Simulation summary

compound, symmetry, system, functional, remark, result
L12 TaRh3, Pm-3m, "Pb atom occupying a Ta lattice site, substituted fraction x = 1/8", PBEsol, -, electronic density of states near the Fermi level (within about 0.4 eV) 0.658 states/eV per atom
Mn7CrCo, Fmm2, -, r2SCAN, -, electronic density of states near the Fermi level (within about 0.4 eV) 1.355 states/eV per atom
Y4RhAl, F-43m, -, PBEsol, -, electronic density of states near the Fermi level (within about 0.4 eV) 0.850 states/eV per atom
Y3Tl, R-3m, "Hg atom occupying a Tl lattice site, +0.75% biaxial strain in the (111) plane, 1/9 doping", LDA, -, electronic density of states near the Fermi level (within about 0.4 eV) 1.229 states/eV per atom
Y2Ni3Cu, P63/mmc, -, r2SCAN+rVV10, -, electronic density of states near the Fermi level (within about 0.4 eV) 0.573 states/eV per atom
Ru2RhCo5, P3m1, "Fe atom occupying a Ru lattice site (site 1 of 2), 25% Fe doping", PBEsol, doubtful, electronic density of states near the Fermi level (within about 0.4 eV) 1.234 states/eV per atom; DOS spin polarization near EF -12.10 %; total spin magnetic moment of the cell 15.45 μ_B; maximum atom-resolved spin moment 2.351 μ_B
Ca3Sc3ZnS8, R-3m, "neutral Zn on the Sc site, 60 atoms per supercell", HSE06, doubtful, electronic density of states near the Fermi level (within about 0.4 eV) 0.205 states/eV per atom
Ba2IrCuS4O2, C2/m, -, LDA, doubtful, electronic density of states near the Fermi level (within about 0.4 eV) 0.692 states/eV per atom
AgCu4, C2/m, "Mn atom occupying a Cu lattice site, substituted fraction x = 1/24", r2SCAN, -, electronic density of states near the Fermi level (within about 0.4 eV) 0.289 states/eV per atom; DOS spin polarization near EF -7.53 %; total spin magnetic moment of the cell 4.294 μ_B; maximum atom-resolved spin moment 4.117 μ_B
Sc6Sn2Si, P31m, "Ti substituting for Sc (12-fold site), 1 in 18", PBEsol, -, electronic density of states near the Fermi level (within about 0.4 eV) 1.309 states/eV per atom; DOS spin polarization near EF -2.32 %; total spin magnetic moment of the cell 2.808 μ_B; maximum atom-resolved spin moment 0.479 μ_B
Sc4AsSbBi2, P2/m, "neutral Bi vacancy (site 2 of 2), 32 atoms per supercell", PBEsol, -, electronic density of states near the Fermi level (within about 0.4 eV) 0.361 states/eV per atom
ordered Hf0.5Ti1.5C, P-3m1, "neutral Ti on the Hf site, 36 atoms per supercell", HSE12s, -, electronic density of states near the Fermi level (within about 0.4 eV) 0.579 states/eV per atom
Pd4Zn2GaSn, P4/mmm, "neutral Ga on the Zn site (14-fold site), 32 atoms per supercell", optPBE-vdW, "doubtful: the average over energy may be far from the value at the Fermi level itself, and can even change the other way", electronic density of states near the Fermi level (within about 0.4 eV) 0.427 states/eV per atom
Y4ScS5, I4/mmm, "neutral S vacancy (next to 1 Sc and 5 Y), 50 atoms per supercell", r2SCAN, -, electronic density of states near the Fermi level (within about 0.4 eV) 0.464 states/eV per atom
Pt4Ni3Al2, C2/m, -, PBEsol, -, electronic density of states near the Fermi level (within about 0.4 eV) 1.007 states/eV per atom
Y2AuAg3, P4mm, -, HSE06, -, electronic density of states near the Fermi level (within about 0.4 eV) 0.290 states/eV per atom
Ti2WMoS8, Imm2, "neutral H interstitial, 24 atoms per supercell", HSE06+D3(BJ), "doubtful: the average over energy may be far from the value at the Fermi level itself, and can even change the other way", electronic density of states near the Fermi level (within about 0.4 eV) 0.173 states/eV per atom
NiSnSb, R-3m, -, LDA, -, electronic density of states near the Fermi level (within about 0.4 eV) 0.515 states/eV per atom
W2TiMoTe8, P3m1, "neutral Te vacancy (site 2 of 8), 36-atom cell", r2SCAN+rVV10, -, electronic density of states near the Fermi level (within about 0.4 eV) 0.335 states/eV per atom
CaCu2O3, Pmmn, -, PBEsol, -, electronic density of states near the Fermi level (within about 0.4 eV) 0.310 states/eV per atom
TiRhCu4, F-43m, -, r2SCAN, -, electronic density of states near the Fermi level (within about 0.4 eV) 0.621 states/eV per atom
La2NiIn10, I4/mmm, "neutral La vacancy, 26-atom cell", HSE06, doubtful, electronic density of states near the Fermi level (within about 0.4 eV) 0.250 states/eV per atom
CaLa2SnN, P2/m, "As substituting for Sn, 1 in 6", SOGGA, -, electronic density of states near the Fermi level (within about 0.4 eV) 0.527 states/eV per atom
La6As2SeS3, C2/m, "neutral S vacancy (site 1 of 2), 36 atoms per supercell", r2SCAN+SOC, -, electronic density of states near the Fermi level (within about 0.4 eV) 0.488 states/eV per atom
Al, I4/mmm, "Ru at a substitutional site, 6.25% Ru doping", WC+SOC, -, electronic density of states near the Fermi level (within about 0.4 eV) 0.440 states/eV per atom
LaPt4Ni, P6/mmm, -, LAK, -, electronic density of states near the Fermi level (within about 0.4 eV) 0.697 states/eV per atom
Hf3Ta4C7, Cm, "N atom occupying a C lattice site (site 6 of 7), substituted fraction x = 1/21", HSE06, -, electronic density of states near the Fermi level (within about 0.4 eV) 0.220 states/eV per atom
W3Ni2N, P4132, "neutral N on the Ni site, 24 atoms per supercell", optPBE-vdW, -, electronic density of states near the Fermi level (within about 0.4 eV) 0.580 states/eV per atom
Mg2ZnGa9, P4/mmm, "Al atom occupying a Ga lattice site (site 3 of 4), substituted fraction x = 1/18", r2SCAN+D3(BJ)-ATM, -, electronic density of states near the Fermi level (within about 0.4 eV) 0.318 states/eV per atom
LaCu4AsP2, P4/nmm, -, r2SCAN, -, electronic density of states near the Fermi level (within about 0.4 eV) 0.169 states/eV per atom
CuAl4, I4/mmm, "Ge atom occupying an Al lattice site (next to 8 Al and 4 Cu), 25% Ge doping", r2SCAN+D3(BJ), -, electronic density of states near the Fermi level (within about 0.4 eV) 0.367 states/eV per atom
Au5In3, Cmcm, "Zn atom occupying an In lattice site (7-fold site), substituted fraction x = 1/12", vdW-DF-C09, -, electronic density of states near the Fermi level (within about 0.4 eV) 0.310 states/eV per atom